Calculated properties

When the reaction Hf(tfac)3* + F* → Hf vacancy + HfF(tfac)3(g) (tfac = trifluoroacetylacetonate) at a top Hf atom (originally bonded to 6 F) on (100) facet of HfF₄ (in-plane supercell area: 1.52 nm2) is calculated with r²SCAN+rVV10 (remark: not checked against measurements; a state may be metastable; crowded by its periodic images), the desorption energy of the etching product is 4.34 eV.
When the reaction Al(OH)2* + F* → Al vacancy + AlF(OH)2(g) at a top Al atom (originally bonded to 5 F) on alpha-AlF₃ (011̄2), 5-fold coordinated site (in-plane supercell area: 1.92 nm2) is calculated with RPBE//r²SCAN+rVV10 (remark: not checked against measurements), the desorption energy of the etching product is 3.69 eV.
We ran r²SCAN+rVV10 on the reaction Ni(Me2amd)2* → Ni(Me2amd)2(g) (Me2amd = N,N'-dimethylacetamidinate) at the added Ni atom (originally bonded to 4 Cl) on NiCl2(10-14) with one added NiCl2 unit (1.44 nm² cell) (remark: not checked against measurements; another spin state is close in energy) and found that its desorption energy of the etching product is 2.66 eV.
We ran HSE06-D3(BJ)//r²SCAN+rVV10 on the reaction Mg(acnac)2* → Mg vacancy + Mg(acnac)2(g) (acnac = 4-iminopent-2-en-2-olate) at a top Mg atom (originally bonded to 5 F) on (110) facet of MgF₂ (in-plane supercell area: 1.58 nm2) (remark: not checked against measurements; a state may be metastable) and found that its desorption energy of the etching product is 4.09 eV.